Computed values

molybdenum (110) (clean starting surface, added nitrogen coverage 7.2 nm⁻²), recoil ejection of MoN from the surface, outward-normal kick to the whole MoN group incl. shared ligands, 10 Mo-Mo, 1 Mo-N and 2 N-Mo bonds to the surface, Mo 1.01 Å below the highest atom, 0.84 nm² cell, 0 K by r²SCAN => mean Bader charge on the bonded Mo neighbors before the kick 0.28 e, mean Bader charge on the bonded N neighbors before the kick -1.09 e